DFT results

Crystal  Space group  Method  Result
NdRuSi3  #107  DFT (r2SCAN)  plasma frequency 4.41 eV; rms Fermi velocity 6.16 ×10⁵ m/s; resistivity times mean free path 16.8 ×10⁻¹⁶ Ω m²; lowest plasma frequency 4.00 eV; highest plasma frequency 5.12 eV; resistivity times mean free path along best axis 12.3 ×10⁻¹⁶ Ω m²
LiNiZnGa  #216  DFT (r2SCAN)  nearest neighbours (Li–Ga) 2.52 Å; nearest neighbours (Li–Zn) 2.52 Å; nearest neighbours (Ni–Zn) 2.52 Å
YPt4Au  #216  DFT (r2SCAN)  colour CIELAB (L*) 79; colour CIELAB (a*) -4; colour CIELAB (b*) -3; colour CIELAB (C*) 5
pinchite (Hg5O4Cl2)  -  hybrid DFT (HSE06)  calculated band gap 1.42 eV
Na2RaP2  #139  r2SCAN+rVV10  mean Bader charge (Na) 0.78 e; mean Bader charge (Ra) 1.33 e; mean Bader charge (P) -1.44 e
Mn2Fe4Al2C  #123  DFT (r2SCAN)  nearest neighbours (Fe–C) 1.91 Å; nearest neighbours (Mn–C) 2.00 Å; nearest neighbours (Fe–Fe) 2.47 Å; nearest neighbours (Fe–Al) 2.54 Å
Np2Rh3Ir3  Pmmm  DFT (r2SCAN)  electrons per atom (filled shells, Ir 5d) 7.8; band centre from the Fermi level (filled shells, Ir 5d) -3.00 eV
Sc2S3  #2  DFT (r2SCAN)  bulk over shear modulus 1.54; longitudinal sound speed 6.44 km/s; transverse sound speed 3.80 km/s; mean sound speed 4.21 km/s; Debye temperature 451 K; minimum lattice thermal conductivity 1.0 W/(m K)